{"compound": "monocalcium aluminate", "space_group": "P21/m", "system": "Pt dopant on an Al site (Pt_Al) (site 2 of 2), Pt doping level: 12.5%", "method": "CAM-B3LYP", "computed E_LUMO − E_HOMO [eV]": 5.848, "total spin magnetic moment of the cell [μB]": 1, "highest spin moment of any atom [μB]": 0.638}
{"compound": "NaAgN2O4(100) slab", "space_group": "Fdd2", "system": "9.6-Å-thick slab", "method": "BLYP", "ionization potential (IP) [eV]": 5.31}